First-principles data

DFT-r2SCAN run on Sm2InGe2 [#127] finished: ε2^inter(3 eV) = 19, ε2^inter(5 eV) = 8.0
DFT-r2SCAN run on CuPtSe4 [#10] finished: elastic constant C46 = -8.4 GPa
DFT-r2SCAN run on Zr5Sn2Ge2 [Cmce] finished: ε2^inter(0.5 eV) = 50, ε2^inter(0.75 eV) = 29, ε2^inter(1 eV) = 26, ε2^inter(1.25 eV) = 28, ε2^inter(1.5 eV) = 21, ε2^inter(2 eV) = 16
r²SCAN+rVV10 run on PdTeI2 [#2] finished: electron occupation of the 5p subshell per iodine atom = 5.2, occupied I 5p band center relative to the valence band maximum = -2.47 eV
r²SCAN+rVV10 shifted to the HSE06 gap run on C16H40Br6Mg4O5 [#82] finished: photon energy at which the direct absorption coefficient reaches 1 μm⁻¹ = 6.52 eV, theoretical absorption edge offset above Eg = 0.04 eV, photon energy at which the direct absorption coefficient reaches 10 μm⁻¹ = 7.24 eV, direct absorption coefficient at 589 nm = 0.00 per μm, ideal PCE at 0.5 μm absorber thickness (direct transitions only) = 0.0 %
r²SCAN+U+rVV10 run on Ag2CoI4 [#121] finished: avg. Bader vol. (Ag) = 25.1 Å3, avg. Bader vol. (Co) = 15.6 Å3, avg. Bader vol. (I) = 44.9 Å3
r²SCAN + SOC run on KAuH2F8 [#12] finished: VB spin splitting = 0.00 meV, valence-band spin-splitting coefficient α = 0.00 eV Å, conduction-band spin splitting Δc = 0.00 meV, conduction-band spin-splitting coefficient α = 0.00 eV Å
DFT-r2SCAN run on SrMg3Ni [Pm-3m] finished: real permittivity ε′ at 633 nm = 3.4, imaginary part of the dielectric function at 633 nm = 25
DFT-r2SCAN run on TiRhSi2 [Pnma] finished: closest Rh–Si contact distance = 2.36 angstrom, closest Ti–Si contact distance = 2.69 angstrom
DFT-r2SCAN run on PaTcSiH2 [Cmcm] finished: reflectivity at 450 nm = 43 %, reflectivity at 550 nm = 54 %, reflectivity at 633 nm = 56 %, reflectivity at 650 nm = 55 %
r²SCAN+rVV10 run on CsNaCeSe3 [#11] finished: theoretical min. direct gap = 1.09 eV
r²SCAN+U run on RbMgPuBr6 [#163] finished: plutonium site moment = 4.81 μ_B
DFT-r2SCAN run on PtAuF6 [#2] finished: electron band mass = 6.60 m0
DFT-HSE06 run on Fr2VOF4·H2O [#15] finished: maximum magnitude of the atomic-sphere moment μ(V) = 0.73 μ_B
DFT-r2SCAN run on Ta6Mo5Pt [Immm] finished: unscreened plasma energy of the conduction electrons = 4.54 eV, lowest principal unscreened plasma frequency = 4.31 eV, lowest plasmon energy = 15.04 eV, LSPR quality factor −ε′/ε″ (λ = 633 nm) = 0.06, solar absorptance of an opaque sample = 37 %, daylight transmittance of a 10 nm film = 16 %
r²SCAN+rVV10 run on Sr2Ca2SbAsO [#107] finished: electric field gradient Vzz at O = 1.96 ×10²¹ V/m², oxygen electric field gradient (EFG) asymmetry parameter = 0.00, magnitude of e²qQ/h at the O site = 1.21 MHz, frequency of the uppermost O NQR line = 0.364 MHz